Nb3VSe8 (P3m1), +3.38% shear strain between [0001] and [1-100]; HSE06; calculated bandgap energy 0.0 eV
Pd3Au3Sn2 (R-3m), on the lattice of Co3Au3Sn2; PBE (remark: doubtful: it relaxed to a cell whose proportions differ from the given one's by over 8%); calculated bandgap energy 0.0 eV